K2MgOs3O12 (R-3m)
functional: DFT (r2SCAN)
Os spin moment magnitude (with SOC): 0.09 Bohr magnetons
spin contribution to the total magnetic moment with SOC: 0.06 μB per formula unit

VSb(PO4)2 (P2_1/m)
functional: r2SCAN+U
electron density-of-states effective mass: 6.0 m_0
CB effective density of states at room temperature: 3.7e+20 per cm³
energy distance to the next-lowest conduction band with the same spin orientation: 1.02 eV
effective mass (holes): 41 m_0
m_dh*: 14 m_0
valence band effective density of states N_v at room temperature: 1.4e+21 per cm³